rhombohedral Al3Ga5O16Zn4 [R3m]
functional: HSE06
computed smallest valence-to-conduction band separation at the same k-point: 4.15 eV

tetragonal AsPd4Zn2 [P4/mmm]
functional: r2SCAN
bulk modulus B: 151 GPa

CdZn5Se3S3 [P1]
functional: HSE06
V/N: 22.4 Å^3/atom

tetragonal BeMgS2 [I-42d]
functional: r2SCAN
high-frequency dielectric constant ε∞ (r2SCAN): 4.37

orthorhombic Ga2Nb3O12Ta [Cmmm]
functional: r2SCAN
E_form: -2.67 eV/atom

tetragonal La4OSn2 [I4/mmm]
functional: r2SCAN
bulk modulus B: 62 GPa

orthorhombic AlAuTe2 [Pna21]
functional: HSE06
magnetic moment per atom: 0.00 μ_B/atom

triclinic Fe8O9 [P-1]
functional: r²SCAN+U
computed VBM–CBM gap: 1.34 eV

Zr3BeB5 [P-6m2], (10-12) surface
functional: r2SCAN
surface energy: 3.14 J/m²

triclinic CoO24Sc3W4Y4 [P1]
functional: r²SCAN with spin-orbit coupling
VBM spin splitting (r2SCAN): 18 meV
r²SCAN linear spin-splitting constant α_VBM: 0.08 eV Å
proportion of Rashba-type spin texture at the VB edge calculated with r²SCAN: 12 %
proportion of spin along one axis at the top of the valence band (r2SCAN meta-GGA): 90 %
overall weight of one spin axis in the VB-edge spin texture with the r2SCAN meta-GGA: 90 %

Sn4O3F2 [R3]
functional: r²SCAN+rVV10
E_form: -1.65 eV/atom

monoclinic AlO3Rh [C2/m]
functional: r2SCAN
high-frequency dielectric constant ε∞ (r2SCAN): 5.17

CdAl2S4 [Imma]
functional: PBEsol, quasi-harmonic to first order
PBEsol Grüneisen parameter γ at room temperature: 0.35
PBEsol temperature derivative of pressure at constant volume at room temperature: 0.53 MPa/K

rhombohedral scandium aluminate [R3c]
functional: HSE06
computed VBM–CBM gap: 6.65 eV

cubic Pt2SbSn3(110) surface [Pn-3m]
functional: r2SCAN
surface energy: 0.51 J/m²

tetragonal CsP2Zn2(114) surface [I4/mmm]
functional: r2SCAN
surface energy: 0.26 J/m²